N1 Ta2 (P-31m, No. 162), platinum diffusion via vacancies, on the Ta sublattice, in a pair with one Ta vacancy | r²SCAN (remark: not checked against measurements; the host rearranges differently round the pair and the lone vacancy) | impurity–vacancy binding energy (positive if attractive) 0.52 eV
a-InGaZnO4, O atom (bonded to 2 In, 1 Ga and 1 Zn; 3.43 Å from the defect) at an O vacancy with one H 4.0 Å away (charge -1; as H on metal; the missing O was bonded to 1 In, 1 Ga and 1 Zn; the metals nearest to the vacant site are Ga at 1.4 Å, In at 1.7 Å, Zn at 2.2 Å, Zn at 3.3 Å and In at 3.5 Å) | r²SCAN (remark: not checked against measurements; a learned potential made the glass; metals trap two of the electrons, and in HSE06 such forms are almost never as stable as charge +1; without the cell's charged background, about 0.2 eV higher per unit of positive charge; with the core hole its sign may differ) | initial-state ΔBE(O 1s) vs. the O mean in the defect-free film 0.21 eV | change in the atom's initial-state O 1s binding energy on introducing the defect -0.27 eV
gaseous Al(tBu)2, name: bis(tert-butyl)aluminium | binary-encounter-Bethe (BEB) theory on G0W0 levels//ωB97X-D3(BJ) (remark: not checked against measurements) | total electron-impact ionization cross section at 8 eV 0.252 Å² | total electron-impact ionization cross section at 10 eV 0.980 Å² | total electron-impact ionization cross section at 12 eV 2.00 Å² | total electron-impact ionization cross section at 15 eV 5.02 Å² | total electron-impact ionization cross section at 20 eV 11.6 Å² | total electron-impact ionization cross section at 30 eV 20.5 Å²
I-covered TiN(100) at a coverage of 2.8 I atoms/nm², starting from the clean surface, reaction 1/2 I2(g) → I(surface), lateral cell area of 0.71 nm² | rev-vdW-DF2//r2SCAN+rVV10 (remark: not checked against measurements) | cumulative average reaction energy up to this coverage, starting from zero -1.68 eV | average reaction energy from 1.4 per nm² to this coverage -1.55 eV
α-cristobalite SiO2(101) with 4.9 single silanols per nm², reaction O-H* + O-Ta(NMe2)4* → (O)2Ta(NMe2)3* + HNMe2 (later ligand exchange; following O-H* + Ta(NMe2)5 → O-Ta(NMe2)4* + HNMe2; the grafted Ta is bonded to one O of the surface), 1.63 nm² cell | HSE06-D3(BJ)//r2SCAN+rVV10 (remark: r2SCAN+rVV10 missed its lab check on barriers) | energy barrier, largest rise from a minimum to a saddle point 0.37 eV | reverse barrier from the adsorbed products 1.16 eV | largest energy rise from any state to any later state along the reaction coordinate, including product desorption 0.53 eV
shorted FeCAP made of (001)-oriented Pca21 Hf0.5Zr0.5O2 and (111)-oriented, tantalum-terminated TaN electrodes, 8 cation planes thick, ordered alloy, rock-salt TaN strained to fit the film, abrupt single-domain model, polarization counted from cubic fluorite, with 1/2 O added for each outermost cation at its top interface, at the top electrode | RPBE on r2SCAN+rVV10 geometries (remark: the same calculation in r2SCAN+rVV10 missed its lab check; an electrode reconstructed; includes any change in the interface's bonding) | change in electron barrier height on polarisation reversal (pointing away from the electrode minus towards it) -0.40 eV
reaction Ru(CH3)Cp(CO)2* → RuCp(CO)2* + CH3* on Ru(0001) precovered with 7.5 CO per nm², simulation cell of 1.59 nm² in the surface plane | r2SCAN+rVV10//rev-vdW-DF2 (remark: the same calculation in rev-vdW-DF2 missed its lab check on clean surfaces' barriers) | activation energy (Ea) relative to the adsorbed reactant state 0.47 eV | apparent activation energy relative to the gas-phase reactant -2.50 eV | transition-state destabilisation relative to the clean surface, both energies referenced to the gas (positive = less stable) 0.40 eV
Ga-Zn-O in the amorphous phase (Ga:Zn at. ratio 2:1), O atom (bonded to 2 Ga and 2 Zn at 1.83 to 2.22 Å), quenched structure 3, no defects | LAK on r2SCAN geometries (remark: such values missed their lab check; a learned potential made the glass; the sign means little, as η is near 1) | ¹⁷O quadrupolar coupling constant C_Q -2.60 MHz
wurtzite ZnO, manganese substitutional on zinc, charge 0, spin 5/2, about C3v symmetry, nucleus: O with 3 Zn at 1.96 to 1.97 Å and 1 Mn at 2.03 Å, 2.03 Å from the atom with the most spin, mean of 3 alike | HSE06 | ¹⁷O isotropic hyperfine coupling constant -6.19 MHz | ¹⁷O anisotropic hfi parameter (A∥ − a)/2 -0.59 MHz | ¹⁷O quadrupolar coupling constant CQ 1.39 MHz | η 0.09 | integrated spin magnetization in the atom's Voronoi volume 0.075 electrons | s-projected spin magnetization within the atom's PAW sphere 0.003 electrons
(0001)-oriented LaF3 surface, ligand transfer F* + AlCl3 → Cl* + AlFCl2, which hands Cl to a top La atom (originally bonded to 9 F), lateral cell area of 1.33 nm² | transition-state theory on RPBE//r2SCAN+rVV10 (remark: r2SCAN+rVV10 missed its lab check on barriers; a higher saddle may lie on the way; a lower path may exist) | log10 k (k in s⁻¹) at 150 °C, starting from the adsorbed state -0.1 | log10 k (k in s⁻¹) at 250 °C, starting from the adsorbed state 2.2 | log10 k (k in s⁻¹) at 350 °C, starting from the adsorbed state 3.8
gas-phase abstraction Rh(EtCp)(chd) + CH3 → Rh(cyclo[C(CH2CH2)CHCHCHCH])(chd) + CH4, chd: 1,3-cyclohexadiene | ωB97X-D3(BJ) | entropy change of the reaction at 298 K and 1 bar -1.4 J/(mol K) | zero-point vibrational energy contribution to the heat of reaction 0.0 kJ mol⁻¹
zinc-blende ZnTe, hydrogen substitutional on tellurium, relaxed off-site H, interstitial–vacancy-like configuration, defect charge +1, excluding scattering by free electrons and holes | HSE06 (partly with r2SCAN force constants) + T-matrix and Boltzmann transport (remark: the same calculation in r2SCAN missed its lab check on dopants that give free carriers; the defect's scattering is probably a little low) | defect concentration for a 10% reduction in lattice thermal conductivity at room temperature 4.2e+18 cm^-3 | defect concentration for a 50% reduction in lattice thermal conductivity at room temperature 5.5e+19 cm^-3
monoclinic ZrO2 (P21/c), N on O's site, on the O site with 3 Zr neighbours at a mean 2.09 Å, net spin 0 μB at charge +3 and 1 μB at charge +2, in a metastable form at charge +2 | r²SCAN (remark: one charge is never the lowest (negative U); the spin is unsure; a lower electronic state was found; one vibration describes it poorly; the host also self-traps holes; such barriers missed their lab check, and real ones can be far lower) | hole capture barrier Eb (classical, CCD, initial charge state q = +2) 0.19 eV
Ga-Zn-O in the amorphous phase (Ga:Zn at. ratio 1:5), Zn atom (bonded to 4 O at 1.95 to 2.03 Å), quenched structure 5, no defects | LAK on r2SCAN geometries (remark: such values missed their lab check; a learned potential made the glass) | ⁶⁷Zn NMR quadrupolar coupling parameter C_Q 32.4 MHz
HCOO* on Rh(100), simulation cell of 1.16 nm² in the surface plane | r2SCAN+rVV10//rev-vdW-DF2 (remark: a forced packing, past saturation) | average formation energy ΔE_form per adsorbed species at 11.2 adsorbates/nm², with gaseous H2O, CH4 and H2 as references 2.33 eV | average formation energy ΔE_form per adsorbed species at 12.0 adsorbates/nm², with gaseous H2O, CH4 and H2 as references 2.59 eV
In-Zn-O in the amorphous phase (In:Zn at. ratio 2:1), O atom (bonded to 4 In; 3.91 Å from the defect) at an O vacancy (charge 0; the missing O was bonded to 1 In and 2 Zn; nearest metals Zn at 1.7 Å, In at 1.8 Å, Zn at 2.4 Å, In at 3.5 Å and In at 3.5 Å) | LAK on r2SCAN geometries (remark: such values missed their lab check; a learned potential made the glass; includes a lasting rearrangement of the glass; the sign means little, as η is near 1) | ¹⁷O quadrupolar coupling constant C_Q 2.31 MHz